Computed values

Pd$_7$Pt$_2$ (11$\bar{2}$0) [P$\bar{3}$1m] (4.8 Å thick layer) was studied in GGA-PBEsol, where its density of states within about 0.2 eV of the Fermi energy equals 1.828 states/eV per atom.

InAg$_2$Au (100) [I$\bar{4}$m2] (6.3 Å thick layer) was studied in MS1, where its density of states within about 0.2 eV of the Fermi energy equals 0.320 states/eV per atom.

Within GGA-PBEsol, In$_2$Ir (110) [Fm$\bar{3}$m] (8.9 Å thick layer) (remark: doubtful) is found to have a density of states within about 0.2 eV of the Fermi energy of 0.469 states/eV per atom.

In$_5$Y$_4$Sr (110) [P4/mmm] (10.6 Å thick layer) was studied in r²SCAN, where its density of states within about 0.2 eV of the Fermi energy equals 0.625 states/eV per atom.

AgRhSr$_4$ (110) [C2/c] (14.3 Å thick layer) was studied in r²SCAN, where its density of states within about 0.2 eV of the Fermi energy equals 0.632 states/eV per atom.

Within DFT-LDA, a (110)-oriented film of Pt$_5$Rh$_4$ (parent-cubic {100} orientation, thickness of about 12 Å, with replacement of the outermost platinum by iridium) is found to have a density of states within about 0.2 eV of the Fermi energy of 1.591 states/eV per atom.

Within HSE, a (11$\bar{2}$0)-oriented film of RuB (t ≈ 7 Å, outermost Ru atoms replaced with Os) is found to have a density of states within about 0.2 eV of the Fermi energy of 0.397 states/eV per atom.

Within HSE, RuCo2Al [Fm-3m] is found to have a density of states within about 0.2 eV of the Fermi energy of 0.161 states/eV per atom, a degree of spin polarisation around E$_F$ of 64.13 % and a largest on-site spin moment of 1.812 Bohr magnetons.